CaRb2Cl2I2(100) slab (space group No. 139), 13.3 Å film; HSEsol (remark: doubtful: it includes the strain energy of another functional's geometry); E_surf: 0.20 J/m2